Calculated properties

In$_{2}$AlNP$_{2}$(11$\bar{2}$0) (#156), 3.8-Å-thick slab | DFT (PBEsol) | surface energy: 0.61 J/m²
rock-salt LiBr(001), 13.5-Å-thick slab | SCAN (remark: doubtful: it includes the strain energy of another functional's geometry) | surface energy: 0.16 J/m²
ScAlO$_{3}$(11$\bar{2}$0) (#161), 7.5-Å-thick slab | DFT (PBE) | electron affinity: 2.61 eV
In$_{2}$BAs$_{3}$(100) (#44), 5.9-Å-thick slab | RPBE | ionization potential: 4.69 eV
PbFCl-type SrFBr | DFT (PBE) | calculated band gap: 5.27 eV
LiGaSSe (#156) | DFT (PBE) | bulk modulus: 52 GPa
SiS$_{2}$(001) (#205), 5.7-Å-thick slab | DFT (PBEsol) (remark: doubtful: the cells may differ in a second way, such as a distortion that only some of them made, so their differences needn't come from the stated change) | electron affinity: 5.17 eV
Ge$_{3}$Bi$_{2}$Te$_{6}$ (#8), aluminum dopant on a germanium site (Al$_{\mathrm{Ge}}$) (site 2 of 3), sublattice concentration 1/9 | DFT-LDA | density of states within about 0.4 eV of the Fermi level: 0.234 states/eV per atom
PdNi (#12) | DFT (PBE) | net magnetic moment: 0.54 μB per atom
TaWS$_{2}$Se$_{2}$ (#156), neutral sulfur vacancy defect (Vac$_{\mathrm{S}}$) (next to 3 W), pure-element reservoirs, 24-atom supercell | PBE+D3(BJ) | formation energy: 3.97 eV
Ta$_{2}$O$_{5}$ (#65), neutral tantalum vacancy defect (Vac$_{\mathrm{Ta}}$), +1.5% biaxial (001) strain, 42-atom supercell, Ta-rich conditions | DFT (PBE) | formation energy: 17.29 eV
W3ZrS8 (P-6m2), Bi substituting for S (site 1 of 4), 1 in 24 | PBE+D3(BJ) | substitution energy: 2.88 eV